Calculated properties

We ran HSE06 on r2SCAN+rVV10 geometries on a free-standing (110) film of 8 cation layers cut from polar orthorhombic (Pca21) ZrO2 (polar axis c, with 1 HF taken up on each face per 37 Å² cell) (remark: not checked against measurements; sensitive to the arrangement of H; the k-mesh can miss a band edge) and found that its ionization energy averaged over both surfaces is 8.23 eV, its mean electron affinity of the two faces is 2.72 eV and its calculated band gap E_g (counting any surface states) is 5.50 eV. We ran transition-state theory on r2SCAN+rVV10 on the reaction [C4H9S]* + TaCl5 → Cl* + [C4H9S]TaCl4 at a full inhibitor layer of butanethiol (bound by BuSH → C4H9S* + ½ H2; 6.1 per nm²), less one molecule per cell, on bare copper(111) (1.48 nm² slab cell, gas phase at 10 Pa) (remark: not checked against measurements; from a constrained structure, not a true saddle; the top may be a constrained point on the way into the layer; with estimated vibrations) and found that its log10 of the net turnover frequency in s⁻¹ at 250 °C, neglecting competing reactions is -4.2, its log10 of the net turnover frequency in s⁻¹ at 400 °C, neglecting competing reactions is -3.4 and its log10 of the net turnover frequency in s⁻¹ at 550 °C, neglecting competing reactions is -2.9. We ran r2SCAN+rVV10//rev-vdW-DF2 on SiClF on Si-terminated C54-TiSi2(111) (remark: the same calculation in rev-vdW-DF2 missed its lab check) and found that its formation energy referenced to gas-phase HF, SiH4, HCl and H2 is -2.49 eV. We ran r2SCAN meta-GGA on Hf0.5Zr0.5O2 (polar orthorhombic Pca2₁) doped with Sr on 3.12% of the cation sublattice and charge-balanced by vacancies on 1.56% of O sites ((001) growth plane, -1% biaxial strain, disorder represented by a single quasi-random Zr16Hf15SrO63 supercell) (remark: not checked against measurements) and found that its a-axis lattice parameter is 5.225 Å, its b-axis length is 5.007 Å and its cell parameter c is 5.135 Å.